First-principles data

1. Rb₃NiO₂ in P4₂/mnm, cobalt dopant on a nickel site, 1 of 4 replaced: BEEF-vdW total magnetic moment per cell 5 μ_B, largest local spin magnetic moment μ_spin 1.751 μ_B